When Ba2Ir2In (C2/c) is calculated with DFT (r2SCAN), the states at the Fermi level per eV per atom of its element (Ba 5d) is 0.24, the states at the Fermi level per eV per atom of its element (Ir 5d) is 0.42, the states at the Fermi level per eV per atom of its element (In 5s) is 0.044 and the states at the Fermi level per eV per atom of its element (In 5p) is 0.58. When VRh$_{4}$Pt (Cmmm) is calculated with DFT (r2SCAN), the elastic constant (C11) is 420 GPa, the elastic constant (C12) is 215 GPa, the elastic constant (C13) is 203 GPa, the elastic constant (C22) is 421 GPa, the elastic constant (C23) is 191 GPa and the elastic constant (C33) is 425 GPa. When Zr$_{2}$CSe (R$\bar{3}$m) is calculated with DFT (r2SCAN), the resistivity times mean free path along worst axis is 159 ×10⁻¹⁶ Ω m². When Ti$_{2}$Mo$_{3}$Si$_{4}$ (P2$_{1}$/c) is calculated with DFT (r2SCAN), the plasma frequency is 2.94 eV, the rms Fermi velocity is 2.69 ×10⁵ m/s, the resistivity times mean free path is 16.2 ×10⁻¹⁶ Ω m², the lowest plasma frequency is 2.85 eV, the highest plasma frequency is 3.00 eV and the resistivity times mean free path along best axis is 15.4 ×10⁻¹⁶ Ω m². When HoCoIn5 (P4/mmm) is calculated with DFT (r2SCAN), the mean Bader basin volume (Ho) is 17.5 Å³, the mean Bader basin volume (Co) is 15.7 Å³ and the mean Bader basin volume (In) is 23.9 Å³. We ran r2SCAN+rVV10 on Sn$_{4}$PTe$_{2}$Se (P2/m) and found that its states at Fermi level with spin-orbit coupling is 0.33 per eV per atom. When HfZr$_{2}$Ir$_{2}$CuAl$_{3}$ (Amm2) is calculated with DFT (r2SCAN), the states at the Fermi level is 0.27 per eV per atom. When RbNa(BF4)2 (R-3m) is calculated with hybrid DFT (HSE06), the calculated band gap is 10.54 eV.